DFT results

1. monoclinic AlGa4AsSb4 (010) (space group Cm), t_film = 6.4 Å: DFT-LDA ionisation energy 4.9 eV
2. LiNb4O6 (space group Pmmm): DFT (r2SCAN) density of states within about 0.4 eV of the Fermi energy 0.246 states/eV per atom
3. triclinic Ba2Se3S (space group P1), phosphorus substituting for selenium (site 2 of 3), sublattice concentration 1/18: r²SCAN+D4 calculated widest band gap in the vicinity of the Fermi level 0.726 eV, calculated E_LUMO − E_HOMO 0.726 eV
4. Sn4Au, (010) slab, approximately 12 Å thick, with In on the outermost Sn sites: DFT (r2SCAN) (remark: doubtful) density of states within about 0.2 eV of the Fermi energy 0.454 states/eV per atom
5. orthorhombic Ni3Cs2S4 (110) (space group Fmmm), t_film = 7.6 Å: HISS electron affinity (EA) 3.0 eV
6. AuAlS2 (space group P2/c), (010) surface, 10.6 Å film: DFT (r2SCAN) nearest-neighbor distance averaged over all atoms 2.294 Å, slab thickness between the outermost nuclei 10.76 Å, closest atom–atom distance 2.267 Å
7. tetragonal MnPdCaGe2 (space group I-4m2): SevenNet-0 (machine-learned potential) enthalpy of formation -0.5 eV/atom
8. Ga5AlSn (space group P4/mmm), In substituting for Sn, 1 in 4: PET-MAD-S 1.6 (machine-learned potential) substitutional energy -0.3 eV